DFT results

r2SCAN run on TiRh2 (space group Cmmm, no. 65) finished: mean imaginary dielectric constant ε₂ due to interband transitions at wavelengths of 800 to 2500 nm = 39
r2SCAN run on TaRh2 (space group C2/m, no. 12) finished: mean imaginary dielectric constant ε₂ due to interband transitions at wavelengths of 800 to 2500 nm = 41
r2SCAN run on Y2PdAl8 (space group P4/mmm, no. 123) finished: mean imaginary dielectric constant ε₂ due to interband transitions at wavelengths of 800 to 2500 nm = 22
r2SCAN run on Hf3Co2Rh (space group Cmmm) finished: mean imaginary dielectric constant ε₂ due to interband transitions at wavelengths of 800 to 2500 nm = 27
r2SCAN run on ScTiAs2 (space group R-3m, no. 166) finished: mean imaginary dielectric constant ε₂ due to interband transitions at wavelengths of 800 to 2500 nm = 16
r2SCAN run on Zr3SnC2 (space group P6_3/mmc, no. 194) finished: mean imaginary dielectric constant ε₂ due to interband transitions at wavelengths of 800 to 2500 nm = 25
r2SCAN run on Pd2SnSe3 (space group P-3m1, no. 164) finished: mean imaginary dielectric constant ε₂ due to interband transitions at wavelengths of 800 to 2500 nm = 29
r2SCAN run on BaPt6B2 (space group P6/mmm, no. 191) finished: mean imaginary dielectric constant ε₂ due to interband transitions at wavelengths of 800 to 2500 nm = 29